Relaxed structures from a DFT study of cleavage through a sheet of Fe on Ru sites in the (0001) plane of Ru (P63/mmc); 3.95 Fe per nm² or 1 per 4 primitive cells of the plane, neutral cell, cut between atomic planes 2.13 Å apart

They can include metastable forms, forms that only their symmetry keeps from distorting, and reference structures, such as a clean host or a free molecule. Many lattices were held, and may come from another functional. Learned potentials proposed many of the starting structures, and made any amorphous part.

A slab (1 Fe and 31 Ru atoms), relaxed in r2SCAN with the first 8 atoms held:
32
Lattice="5.4084 0 0 2.7042 4.6838 0 0 0 27.4" pbc="T T F"
Ru 1.353 0.78 12.641
Ru 4.057 0.78 12.641
Ru 2.705 3.122 12.641
Ru 5.41 3.122 12.641
Ru 2.705 1.561 14.771
Ru 5.41 1.561 14.771
Ru 4.057 3.903 14.771
Ru 6.762 3.903 14.771
Ru 2.704 1.562 6.339
Ru 5.411 1.562 6.339
Ru 4.057 3.903 6.34
Ru 6.762 3.901 6.339
Ru 1.353 0.78 8.384
Ru 4.057 0.78 8.382
Ru 2.706 3.122 8.384
Ru 5.409 3.122 8.384
Ru 2.705 1.561 10.519
Ru 5.41 1.561 10.519
Ru 4.057 3.903 10.519
Ru 6.762 3.903 10.519
Ru 1.353 0.781 16.891
Ru 4.057 0.78 16.889
Ru 2.705 3.122 16.891
Ru 5.41 3.122 16.891
Ru 2.718 1.554 19.036
Ru 5.397 1.554 19.036
Ru 4.057 3.903 19.014
Ru 6.762 3.917 19.036
Fe 4.057 0.78 20.951
Ru 1.353 0.796 21.056
Ru 2.692 3.114 21.056
Ru 5.423 3.114 21.056

A slab (1 Fe and 31 Ru atoms, net moment 2.1 μB), relaxed in r2SCAN with the first 8 atoms held:
32
Lattice="5.4084 0 0 2.7042 4.6838 0 0 0 27.4" pbc="T T F"
Ru 1.353 0.78 12.641
Ru 4.057 0.78 12.641
Ru 2.705 3.122 12.641
Ru 5.41 3.122 12.641
Ru 2.705 1.561 14.771
Ru 5.41 1.561 14.771
Ru 4.057 3.903 14.771
Ru 6.762 3.903 14.771
Ru 2.705 1.561 6.336
Ru 5.41 1.561 6.336
Ru 4.057 3.903 6.337
Ru 6.762 3.902 6.336
Ru 1.353 0.779 8.377
Ru 4.057 0.78 8.383
Ru 2.706 3.123 8.377
Ru 5.409 3.123 8.377
Ru 2.705 1.561 10.516
Ru 5.41 1.561 10.516
Ru 4.057 3.903 10.517
Ru 6.762 3.903 10.516
Ru 1.353 0.772 16.885
Ru 4.057 0.78 16.896
Ru 2.713 3.126 16.885
Ru 5.402 3.126 16.885
Ru 2.72 1.552 19.018
Ru 5.395 1.552 19.018
Ru 4.057 3.903 19.033
Ru 6.762 3.92 19.018
Ru 1.353 0.786 21.07
Fe 4.057 0.78 21.096
Ru 2.7 3.119 21.07
Ru 5.415 3.119 21.07

A periodic cell of the crystal with a sheet of the guest (FeRu31), relaxed in r2SCAN:
{"group": "P-6m2", "cell": {"a": 5.408, "c": 16.906}, "sites": [["Fe", "1c", "1/3", "2/3", 0], ["Ru", "1d", "1/3", "2/3", 0.5], ["Ru", "2g", 0, 0, 0.1247], ["Ru", "2g", 0, 0, 0.3743], ["Ru", "2h", "1/3", "2/3", 0.2494], ["Ru", "3j", 0.3323, 0.1661, 0], ["Ru", "3k", 0.3335, 0.1667, 0.5], ["Ru", "6n", 0.0001, 0.5, 0.3746], ["Ru", "6n", 0.0054, 0.5027, 0.123], ["Ru", "6n", 0.3348, 0.1674, 0.249]]}

A periodic cell of the crystal with a sheet of the guest (FeRu31, net moment 2 μB), relaxed in r2SCAN:
{"group": "P-6m2", "cell": {"a": 5.408, "c": 16.971}, "sites": [["Fe", "1c", "1/3", "2/3", 0], ["Ru", "1d", "1/3", "2/3", 0.5], ["Ru", "2g", 0, 0, 0.1249], ["Ru", "2g", 0, 0, 0.3745], ["Ru", "2h", "1/3", "2/3", 0.2497], ["Ru", "3j", 0.3311, 0.1656, 0], ["Ru", "3k", 0.3333, 0.1666, 0.5], ["Ru", "6n", 0.0001, 0.5001, 0.375], ["Ru", "6n", 0.0025, 0.5012, 0.1252], ["Ru", "6n", 0.3334, 0.1667, 0.2498]]}
